DFT results

## asymmetric 24.7° tilt grain boundary about [110], (-6 6 5)/(-7 7 1) in bcc Mo
PBEsol results
remark: not checked against measurements
grain boundary energy: 2.03 J/m²

## wz-AlN:Ga,Lu with 4.17% Ga and 4.17% Lu as percentages of all cation sites, zero external stress, random alloy modelled by one Al44Ga2Lu2N48 SQS, no domain walls
PBEsol results
remark: not checked against measurements
piezoelectric constant e33: 1.60 C/m²
piezoelectric constant e31: -0.64 C/m²
piezoelectric constant e15: -0.34 C/m²
piezoelectric constant e31,f of a clamped film: -1.17 C/m²

## clean C54-TiSi2(001), surface Si atom (bonded to H, 2 Si and 4 Ti; 0.1 Å above the adsorbate-free surface's top heavy atom) beside reacted SiH2(NHtBu)2 (split into C8H21N2Si (on Si and Ti) and H (on Si)), adsorbed at a surface density of 0.64 × 10¹⁴ per cm²
RPBE ΔSCF on r2SCAN+rVV10 geometries results
remark: its lab check passed, but had no case like this; the thin slab distorts; the surface is metastable, as it has a lower form; other products may be lower
core-level Si 2p3/2 binding energy (from the Fermi level, calibrated to one measured line): 99.37 eV
core-level Si 2p3/2 binding-energy shift (relative to the substrate's own line): 0.29 eV

## gaseous MoO2H2, name: dihydridodioxomolybdenum
binary-encounter-Bethe (BEB) theory on Hartree-Fock orbitals with an ωB97M-V threshold results
remark: not checked against measurements; Hartree-Fock's electronic state may differ from DFT's
electron-impact ionization rate coefficient (Maxwellian electrons, kT = 2 eV): 5.7e-17 m³/s
electron-impact ionization rate coefficient (Maxwellian electrons, kT = 3 eV): 7e-16 m³/s
electron-impact ionization rate coefficient (Maxwellian electrons, kT = 5 eV): 6.2e-15 m³/s
electron-impact ionization rate coefficient (Maxwellian electrons, kT = 10 eV): 4e-14 m³/s

## the coincidence interface of Rh(111) with O-terminated α-quartz SiO2(0001), matched at 13:4 surface cells, rotated by 13.9°, SiO2 strained by -1.5% and -1.5%
RPBE results
remark: not checked against measurements; an idealized interface; the bare oxygen-rich face may have a lower form; its electronic or magnetic state is unsure; the clean interface may be only metastable
work of cleaving inside the Rh, leaving its interfacial layer attached: 3.96 J/m²

## gaseous Ni(CO)3(NCMe)⁺, doublet, cation of: (acetonitrile)tricarbonylnickel
ωB97X-D3(BJ) results
Ni-C distance (center to ligand): 1.975 Å
Ni-N distance: 1.994 Å
smallest C-Ni-C angle: 101 degrees
largest C-Ni-C angle: 123 degrees
smallest C-Ni-N angle: 99 degrees
largest C-Ni-N angle: 137 degrees

## bare TiN(100), reaction RuCp2 → Ru(C5H5)* + C5H5* (dissociative adsorption), 1.16 nm² cell
r2SCAN+rVV10 results
remark: this method missed its lab check on barriers; a barrierless path may exist; a higher saddle may lie on the way; its electronic state is in doubt; the saddle covers only a later part of the step
activation barrier (from the adsorbed state): 0.86 eV
overall barrier (largest rise from any state to a later one): 0.86 eV

## a-InGaZnO (In:Ga:Zn = 1:1:2), O atom (neighbours Zn at 1.98 Å (which has 4 O), Zn at 1.99 Å (4 O), In at 2.10 Å (5 O), In at 2.38 Å (6 O); 2.43 Å from the defect) at an O vacancy (charge +1; the missing O was bonded to 1 In and 2 Zn; nearest metals Zn at 1.7 Å, Zn at 2.2 Å, In at 2.2 Å, Zn at 2.8 Å and In at 3.2 Å)
LAK on r2SCAN geometries results
remark: not checked against measurements; a learned potential made the glass; it may ionize in a larger cell; this form is never the stable one in HSE06
isotropic ¹⁷O hyperfine coupling: -39.5 MHz
principal ¹⁷O hyperfine value (smallest in size): -32.0 MHz
principal ¹⁷O hyperfine value (middle in size): -32.3 MHz
principal ¹⁷O hyperfine value (largest in size): -54.1 MHz

## elementary step CH3C(O)CHC(CH2)O* → CH3C(O)CHCCH2* + O* at the Al/Sc-terminated (111) surface of Al3Sc
rev-vdW-DF2 results
remark: this method missed its lab check
activation barrier from the adsorbed reactant: 0.46 eV

## gas-phase reaction PEt3 + NH3 → PEt2(NH2) + C2H6
transition-state theory on PBE0-D3(BJ) results
remark: not checked against measurements; the barrier from the reactants' complex may be much higher
log10 of the rate per molecule in s⁻¹ under 100 Pa of the co-reactant (200 °C): -28.3
log10 of the rate per molecule in s⁻¹ under 100 Pa of the co-reactant (300 °C): -22.9
log10 of the rate per molecule in s⁻¹ under 100 Pa of the co-reactant (400 °C): -19.0

## amorphous SiO2 surface with an OH density of 4.1 nm⁻², thiophene adsorbed, 1.45 nm² of surface per supercell
r2SCAN+rVV10 results
remark: one patch of a glass that a learned potential made; the reference surface relaxed to a lower form; the slab has a lower form
shortest distance from the molecule's C to the surface's H: 2.20 Å
net Bader charge of the adsorbed molecule: 0.06 e

## gas-phase dissociative ionization e⁻ + Rh(acac)(cod) → Rh(acac) + cod⁺ + 2 e⁻, acac: acetylacetonato, cod: 1,5-cyclooctadiene
PBE0-D3(BJ)//ωB97X-D3(BJ) results
remark: not checked against measurements; a ground state's spin is unsure
thermochemical threshold energy at 0 K: 12.17 eV